Computed values

Q: What does PBE+D3(BJ) give for a sheet of γ-InSe (R3m) (3 layers)?
A: The mean nearest-neighbour distance is 2.662 Å, the thickness between the outermost atoms is 21.98 Å and the average interlayer spacing is 8.302 Å.

Task: estimate the PBE+D3(BJ) result for a sheet of BiAsSe2Te (R3m) (1 layer).
Answer: mean nearest-neighbour distance 2.799 Å, thickness between the outermost atoms 7.069 Å and lattice parameter a 4.013 Å

Q: What does r2SCAN give for rock-salt MgS (001) (d_slab = 7.8 Å)?
A: The mean nearest-neighbour distance is 2.548 Å, the geometric slab thickness excluding atomic radii is 5.320 Å and the smallest interatomic separation is 2.496 Å.

Q: What does PBE give for Al3P2As (100) (Pmn21, no. 31) (d_slab = 3.9 Å)?
A: The mean nearest-neighbour distance is 2.326 Å, the geometric slab thickness excluding atomic radii is 2.606 Å and the smallest interatomic separation is 2.300 Å.